rutile TiO2 (P42/mnm), Re substitutional on Ti (Re_Ti), overall spin moment 2 μB when the defect charge is +1, 3 μB when it is 0, metastable arrangement when it is +1; DD-r2SCAN (remark: depends on the cell's size; the host also self-traps holes; such values missed their lab check); vertical photoluminescence energy for hole capture at charge 0: 1.50 eV; vertical photoionization energy for hole emission from charge state +1: 3.09 eV
GaN, Al–Mg defect pair (Al_Ga–Mg_Ga), charge 0, spin 1/2, about C1 symmetry, nucleus: Ga with 4 N at 1.91 to 1.96 Å, 5.0 Å from the atom with the most spin; HSE06 (remark: may not be the lowest state of this charge; not fully relaxed; the cell is far too small for this state; the isotropic part lacks core polarization); smallest-magnitude principal value of the ⁶⁹Ga hyperfine tensor: -26.1 MHz; intermediate-magnitude principal value of the ⁶⁹Ga hyperfine tensor: -30.7 MHz; ⁶⁹Ga A-tensor eigenvalue of largest magnitude: -31.3 MHz
zircon-type ZrSiO4, Al substitutional on Si (Al_Si), M_tot = 2 μ_B at q = +1, M_tot = 1 μ_B at q = 0; HISS + one-dimensional multiphonon theory with HSE06 coupling (remark: the same atoms are lower as another defect; from an extrapolated curve; such values missed their lab check badly, and real capture can be far faster); direct multiphonon hole capture cross-section at 300 K, charge state 0: 1.9e-15 cm²
AlAs, Te–vacancy defect pair (Te_As–Vac_Al), lowest-energy configuration for each charge state; r²SCAN (remark: the spin is unsure; not checked against measurements); Ω_rel at q = 0: 1.7 Å^3; min. slope of formation energy vs. (001) biaxial tensile strain across orientational variants of the defect, charge 0: -25 meV/%; biaxial strain coefficient of the defect formation energy ((001) plane, tensile positive), highest value over all orientations, charge state 0: 0 meV/%; minimum ∂E_form/∂ε over orientations, uniaxial tension along [110] with lateral relaxation, charge state 0: -29 meV/%; strain derivative of the defect formation energy for uniaxial stress along [110] (tensile strain positive), charge state 0, maximum over defect orientations: 11 meV/%
gas-phase reaction Si(CH3)(NH2)3 + NH3 → Si(NH2)4 + CH4; ωB97X-D3(BJ); molar reaction entropy ΔrS at T = 298 K and p = 1 bar: -31.1 J/(mol K); vibrational zero-point term in ΔrH: 2.5 kJ/mol
reaction Ru(CH2CHCH2)2(cod)* → Ru(CH2CHCH2)(CH2CHCH)(cod)* + H* on Ru(0001) precovered with 7.5 NH per nm², 1.59 nm² cell, cod: 1,5-cyclooctadiene; optB88-vdW//rev-vdW-DF2 (remark: the same calculation in rev-vdW-DF2 missed its lab check on clean surfaces' barriers; the layer has a lower arrangement that the search missed; it binds differently on the clean surface); ΔEa,app (covered − clean), with gas-phase reference states: 0.59 eV
aqueous cleavage of the Ge-Ge bond of GeH2-Ge on an edge of a ten-atom cage cut from germanium and capped with H, as on a (100) face (a cluster model of germanium) by OH⁻, 3 additional explicit water molecules, 1 M etchant, direct pathway without adduct formation; ωB97M-V/SMD//B3LYP-D4 (remark: this method missed its lab check); Gibbs free energy of the reactant complex relative to the separated reactants at 25 °C: 22.7 kJ/mol; free energy of the first transition state (Ge–O bond formation, Ge–Ge bond breaking and hydrogen transfer) with respect to the isolated reactants at 25 °C: 81.8 kJ/mol; relative Gibbs energy ΔG of the intermediate (bond cleaved, incoming group bound to the central atom, 25 °C, separated reactants as zero): 70.3 kJ/mol; Gibbs energy ΔG of transition state 2 (transfer of hydrogen) relative to the infinitely separated reactants at 25 °C: 116.0 kJ/mol; Gibbs free energy change from the separated reactants to the product complex at 25 °C: 54.2 kJ/mol
RuO4 on Ge(100)-(2×1) with each dimer atom capped by a single Cl, 0.78 intact molecules per nm²; RPBE-D3//r2SCAN+rVV10 (remark: not checked against measurements; at best metastable, as a reacted form is lower in r2SCAN+rVV10; a bond of the surface opens); binding energy to the surface (negative if bound): -0.30 eV
SiC (F-43m), interstitial Li at the core of the 90° Shockley partial dislocation with Si core atoms, Burgers vector 1/6⟨112⟩, line along ⟨110⟩, glide plane (111), core structure: glide set, with the double-period reconstruction, one defect per 12.3 Å of line; r²SCAN; shortest interatomic distance from Li in the bulk crystal (charge state +1): 1.89 Å; Löwdin partial charge of Li in the bulk for the +1 charge state: 0.78 e
the aqueous cleavage of the Ti-O bond of Ti(OH)3-OTi(OH)3 (a cluster model of TiO2) by H2PO4⁻, 3 further explicit waters, etchant at 1 mol/L, an alternative to the lowest path found, a path on which the metal first binds the new group; ωB97M-V/C-PCM//B3LYP-D4 (remark: this method missed its lab check; the metal has fewer neighbors than in many solids, so may react far more easily than its film; the metal may hold too few waters; ωB97M-V's barriers on metals are below measured ones; forms with a further bridge, which can be much lower, were left out); activation free energy at 25 °C (largest rise from the reactants or any earlier minimum): 60.9 kJ/mol
alpha-Al2O3, Zn–H defect pair (Zn_Al–H_i), charge +1, spin 1/2, about C1 symmetry, nucleus: Al with 6 O at 1.82 to 1.98 Å, 1.89 Å from the atom with the most spin; PBEsol on HSE06 geometries; quadrupole coupling constant CQ(²⁷Al): -2.24 MHz; Voronoi spin population of the atom: -0.004 electrons
wurtzite AlN with Si on 6.25% of the cation sites and compensating vacancies on 2.08% of the cation sites, (0001) film at -2% biaxial strain, one quasi-random Al44Si3N48 cell, lowest unconstrained path found for polarization reversal in 48 formula units; HSE06 on r2SCAN+rVV10 geometries (remark: not checked against measurements); polarization reversal barrier: 75.6 meV per formula unit
an N dangling bond (backed by three Ga) with added F near the interface of Si3N4 on the polar faces of GaN, 1.0 Å into the GaN from interface 2, the N face, (000-1), of GaN against Si3N4; r²SCAN (remark: one site in one model; the site was built around H, so may be tight; a lower structure may be missing; the passivant doesn't stay bonded at the defect; the defect moves or rebonds away from this site; its depth differs with its charge; not checked against measurements); energy of reaction for passivation, with the atomic chemical potential fixed by F2 molecules and EF at the centre of the GaN band gap (negative if energy is released): -2.54 eV; ΔEr of passivation by HF releasing 1/2 H2 (ΔEr < 0 exothermic), EF = midgap of GaN: 0.28 eV
gas-phase dissociative ionization e⁻ + WO(NMe2)2 → WO(NMe2) + NMe2⁺ (rearranged) + 2 e⁻; B2GP-PLYP-D3(BJ)//ωB97X-D3(BJ) (remark: not checked against measurements); minimum energy thermochemically required for the reaction at 0 K: 10.18 eV
amorphous In-Zn oxide (In:Zn = 1:3), Zn atom (bonded to 4 O at 1.90 to 2.03 Å), defect-free, quenched sample 6; r2SCAN with semicore states (remark: such values missed their lab check; a learned potential made the glass); ⁶⁷Zn C_Q: 26.5 MHz
V_As–2H complex near the Al2O3/cation-terminated In0.5Ga0.5As(001) interface, 2.0 Å deep in In0.5Ga0.5As, from interface 1 at its cation-terminated top (001) face bordering Al2O3; HSE06 (remark: one site in one model; a metastable level; the passivant doesn't stay bonded at the defect; includes a wider rearrangement of the stack; its depth differs with its charge; this method missed its lab check); ε(+3/+2) − E_VBM, In0.5Ga0.5As: 0.38 eV